- MoRh6Ir2 (space group C2/m): r²SCAN bulk modulus B 304 GPa
- Li2Mn3PuS6 (space group C2/m): r²SCAN shifted to the HSE06 gap static index of refraction (electronic only) 3.11, high-frequency dielectric constant ε∞ 9.67, refractive index at a wavelength of 589 nm 2.78, optical anisotropy Δn in the long-wavelength limit 0.188, double refraction for 589 nm light 0.224, direct absorption onset at α = 1 μm⁻¹ 1.24 eV
- Ni3PdN (space group Cmmm): r²SCAN μ_Pd 0.19 μB, μ_N 0.03 μB
- Rb2NiMnSe4 (space group Fddd): r²SCAN+rVV10 average partial charge on rubidium by Bader partitioning 0.81 e, average partial charge on nickel by Bader partitioning 0.49 e, average partial charge on manganese by Bader partitioning 1.03 e, average partial charge on selenium by Bader partitioning -0.79 e
- LaYO2Te (space group I4mm): r²SCAN elastic stiffness C11 172 GPa, elastic stiffness C12 41.7 GPa, elastic stiffness C13 41.3 GPa, elastic stiffness C33 120 GPa, elastic stiffness C44 14.6 GPa, elastic stiffness C66 57.0 GPa
- Sc3HfCu2 (space group P4mm): r²SCAN lightness in the CIE L*a*b* color space 78, CIE 1976 a* coordinate -1, yellowness (b*) 5, CIELAB chroma C* 6
- YPdAl (space group Pbcm): r²SCAN real dielectric function ε1(633 nm) -6.8, imaginary permittivity ε″ at 633 nm 14
- CsAlH5As3O12 (space group Cc): r²SCAN shifted to the HSE06 gap static index of refraction (electronic only) 1.64, high-frequency dielectric constant ε∞ 2.70, refractive index at a wavelength of 589 nm 1.66, optical anisotropy Δn in the long-wavelength limit 0.015, double refraction for 589 nm light 0.015, Abbe's number 62